{"compound": "BiZn2VO6", "space_group": "P-1", "system": "Tb on Bi's site", "method": "HSE", "remark": "further charges may be stable; 4f levels left out", "(2+/0) defect level above the top of the valence band [eV]": 0.66, "(2+/0) defect level below the bottom of the conduction band [eV]": 3.39}